Computed values

- GdRh₄Sn₂Ge₄ [I-42m, no. 121]: PBE+U mean atomic volume 19.2 Å³/atom
- magnesium telluride (MgTe) [P6₃mc, no. 186], at p = 4.5 GPa: GGA-PBE lattice parameter a 4.447 Å, c-axis length 14.48 Å, calculated density 4.068 g/cm3, mean distance to the closest neighbouring atom 2.720 Å, shortest center-to-vertex distance in the Te coordination polyhedron 2.718 Å, first-shell Te bond distance (max.) 2.723 Å [observed: MgTe (hexagonal, P63mc) at ambient pressure: density 3.86 g/cm³]
- KBaI₂Br [P4/mmm, no. 123]: AM05 E_f -1.73 eV/atom
- In₄O₄SeTe [C2/m, no. 12]: MACE-MPA-0 (machine-learned potential) bulk modulus K 72 GPa
- rhombohedral barium titanate, under biaxial strain of -2% in the (0001) plane: rSCAN calculated minimum direct energy gap 3.293 eV [observed: unstrained BaTiO3 (tetragonal, P4mm): smallest direct gap 3.13 eV (single crystal, 298 K, from k^2 extrapolation, optical absorption edge)]
- B₆N₅P [Cm, no. 8], under biaxial strain of +2.4% in the (001) plane: GFN1-xTB (tight binding) mean atomic volume 7.1 Å³/atom
- HfSnSi₂O₈ [I-4m2, no. 119]: MACE-MPA-0 (machine-learned potential) Hill shear modulus 90.92 GPa, Young's modulus E in the Hill approximation 237.7 GPa, C11 361.5 GPa, C12 69.28 GPa, C13 143.4 GPa, C33 444.6 GPa
- W₃MoS₂Se₆ [P3m1, no. 156], under biaxial strain of -1.6% in the (0001) plane: PBE+D3(BJ) lattice parameter a 3.195 Å, c-axis length 25.37 Å, calculated density 8.776 g/cm3, mean distance to the closest neighbouring atom 2.483 Å, shortest center-to-vertex distance in the Mo coordination polyhedron 2.401 Å, first-shell Mo bond distance (max.) 2.520 Å
- Ag₅PS₄Cl₂ [Amm2, no. 38]: BLYP calculated minimum direct energy gap 1.720 eV
- TiReS₂Se₂ [P-6m2, no. 187], under biaxial strain of -0.75% in the (0001) plane: LAK calculated band-gap energy 0.00 eV
- Mg2SnGeO6 [R3]: GGA-PBE direction-averaged hole mass m_h (harmonic mean) 1.945 m0
- Zr₃GeO₈ [Pmmm, no. 47]: PBE0@PBE calculated band-gap energy 3.87 eV